Simulation summary

MoTe$_2$, atomically thin sheet / GGA-PBEsol / CBM depth below vacuum: 3.73 eV
Ga$_2$S$_3$, atomically thin sheet / GGA-PBE / CBM depth below vacuum: 5.96 eV
GeSb$_2$SeTe$_3$, atomically thin sheet / GGA-PBE (remark: doubtful) / CBM depth below vacuum: 4.89 eV
Tl4O3, sheet, +2% biaxial strain in its plane / HSE06@PBE / CBM depth below vacuum: 3.54 eV
SnBrI, sheet, on the lattice of PbBrI / PW91 (remark: doubtful) / CBM depth below vacuum: 3.86 eV
ordered GeTe$_{0.5}$Se$_{0.5}$, atomically thin sheet, -1% uniaxial strain along a shortest lattice vector / RPBE (remark: doubtful) / CBM depth below vacuum: 3.30 eV
Sb2S3, sheet, -1.6% uniaxial strain along a shortest lattice vector / HSE06@PBE / CBM depth below vacuum: 4.91 eV
NbOI2, sheet / r²SCAN / CBM depth below vacuum: 4.26 eV
PbBrI, sheet / HSEsol (remark: doubtful) / CBM depth below vacuum: 3.74 eV
CdCaCl$_4$, atomically thin sheet, +1.5% uniaxial strain in its plane, at right angles to a shortest lattice vector / r²SCAN / CBM depth below vacuum: 3.76 eV
Sn$_3$HfS$_8$, atomically thin sheet, +2% biaxial strain in its plane / r²SCAN / CBM depth below vacuum: 5.90 eV
SnCdSe2, sheet, on the lattice of SnHgSe2 / GGA-PBEsol (remark: doubtful) / CBM depth below vacuum: 3.94 eV